Simulation summary

rev-vdW-DF2 gives the reaction N2H4* → NH2NH* + H* on Ru(10-15) precovered with 5.9 C2H5 per nm² (1.35 nm² cell) (remark: this method missed its lab check on clean surfaces' barriers; the layer has a lower arrangement that the search missed; the barrier may be too high, as the path starts above the reactants' lowest state; the search may have missed a lower arrangement of the layer; any barrier to entering the layer is left out) an energy of the transition state relative to the gas-phase reactant of -0.21 eV.

r2SCAN+rVV10//rev-vdW-DF2 gives the reaction MoHCp(CO)3* → MoHCp(CO)2* + CO* on Mo(110) precovered with 9.1 CO per nm² (1.75 nm² cell) (remark: the same calculation in rev-vdW-DF2 missed its lab check on clean surfaces' barriers; the saddle has no imaginary mode on a rigid slab; any barrier to entering the layer is left out) an energy of the transition state relative to the gas-phase reactant of -4.53 eV.